Within r2SCAN+rVV10, the reaction O-Si(OEt)3* + N2H4 → O-Si(OEt)2(NHNH2)* + EtOH (co-reactant's ligand exchange; following O-H* + Si(OEt)4 → O-Si(OEt)3* + EtOH; the grafted Si is bonded to one O of the surface) on (101)-oriented alpha-cristobalite SiO2 with a silanol number of 4.9 OH/nm2 (all single silanols) (A_cell = 1.63 nm²) (remark: this method missed its lab check on barriers; a higher saddle may lie on the way) is found to have an activation barrier (from the adsorbed state) of 1.33 eV, a transition-state energy (relative to the separated reactants) of 0.41 eV, a reverse barrier (from the adsorbed products) of 0.50 eV and an overall barrier (largest rise from any state to a later one, desorption included) of 1.49 eV.
The reaction SiH4(g) → SiH3* + H* (dissociative adsorption; SiH3 goes to the N atom and H to the Ga atom) at two top atoms that face each other across a trough (bare Ga and bare N) on clean GaN(10-10) (1.32 nm² cell) was studied in r2SCAN+rVV10 (remark: this method missed its lab check on barriers; no saddle was found; the barrier from the intact adsorbed state is unknown), where its activation barrier (from the start of the path) equals 0.00 eV.